With rev-vdW-DF2, we obtain for the reaction HCHO* → CH2* + O* on Si-terminated Mo5Si3(110) a d_TS(C-O), breaking bond of 2.15 Å, a modulus of the imaginary harmonic frequency of the transition structure on a rigid slab of 373 cm^-1, a Q_ads^TS (Bader, net) of -1.49 e and a ΔE_ZPE‡ for the forward reaction of -0.11 eV.